DFT results

We ran BEEF-vdW on ordered PtSe1.5S0.5 in P2/m, no. 10 (remark: doubtful: it relaxed to a cell whose proportions differ from the given one's by over 8%) and found that its mixing energy relative to PtS2 and PtSe2 in the R-3m structure is 6.433 meV/atom.